DFT results

r2SCAN molecular dynamics run on initially bare TiN(100), then modified (N replaced by 2 O: 1.4 per nm²), recoil ejection of TiO2 from the surface, kick along the outward normal to the group TiO2 as a whole with ligands that it shared with its neighbours, which has 4 Ti-N and 4 O-Ti bonds to the surface and whose Ti lies 1.65 Å below the highest atom, 0.71 nm² cell at 0 K, one trajectory after a recoil of 13.15 eV finished: TiO2 restoring force (t = 97.62 fs) = 1.57 eV/Å, TiO2 restoring force (t = 122.35 fs) = 0.34 eV/Å, TiO2 restoring force (t = 151.57 fs) = 0.15 eV/Å